Calculations on orthorhombic Mg3PON3 (Pmn2_1) with HSE yield a calculated least direct gap of 4.85 eV.
With HSE, we obtain for alpha-Bi2Te3 a calculated least direct gap of 0.86 eV. Measurements on it find a smallest direct gap of 0.18 eV.
With HSE, we obtain for monoclinic ZnAl2Se2S2 (C2) a calculated least direct gap of 3.61 eV and a calculated band gap with spin-orbit coupling of 3.54 eV.
Calculations on tetragonal KZnAsO4 (I-4) with HSE yield a calculated least direct gap of 5.45 eV.